DFT results

Formula  Case  Functional  Remark  +1/0 trap level above the valence band edge of amorphous Al2O3 [eV]  0/-1 trap level above the valence band edge of amorphous Al2O3 [eV]
an O vacancy with added H near the interface of amorphous Al2O3 on amorphous SiO2  1.2 Å into the amorphous Al2O3 from interface 2  HISS  one site in one model; a metastable level in HSE06; the same calculation in HSE06 missed its lab check  5.93  3.92